With ωB97M-V/SMD//B3LYP-D4, we obtain for the breaking of the Ga-O bond in [Ga(OH)3-OSi(OH)3]⁻ (a model cluster for gallium silicate) by H3PO4 in aqueous solution (3 additional explicit H₂O, etchant at 1 mol L⁻¹, path starting with binding of the new group at the metal center) (remark: this method missed its lab check; includes the metal's uptake of water; the metal may hold too few waters; forms with a further bridge, which can be much lower, were left out) a ΔE_el(separated reactants → reactant complex) of -108.1 kJ/mol, a ΔE_elec of TS1 (Ga-O formation) vs. separated reactants of -85.1 kJ/mol, an electronic energy of the first intermediate (bond intact, new non-water ligand on the metal) relative to the separated reactants of -121.7 kJ/mol, a ΔE(TS2, H transfer) relative to separated reactants of -82.6 kJ/mol, a ΔE_el of INT2 vs. separated reactants (scissile bond intact, new non-aqua ligand on the metal) of -101.5 kJ/mol and an electronic energy of the product complex relative to the isolated reactants of -102.0 kJ/mol.
With ωB97M-V/SMD//B3LYP-D4, we obtain for the Si–H bond-breaking reaction of Si(OSiH3)3–H, a cluster model for native SiO_x on Si, with NH2O⁻(aq) (explicit solvation by 3 further H2O, 1 mol dm⁻³ etchant, by an associative mechanism) (remark: this method missed its lab check) a ΔE_el(separated reactants → reactant complex) of -29.0 kJ/mol, a ΔE_elec of TS1 (Si-O formation) vs. separated reactants of -30.8 kJ/mol, an electronic energy change from the separated reactants to the first intermediate (adduct) of -89.7 kJ/mol, an electronic energy of the second transition state relative to the separated reactants (Si-O forms and H transfer) of -50.5 kJ/mol, an E_elec rel. to isolated reactants (2nd intermediate, adduct) of -76.8 kJ/mol and an electronic energy of the third transition state relative to the separated reactants (Si-H breaks and H transfer) of -35.4 kJ/mol.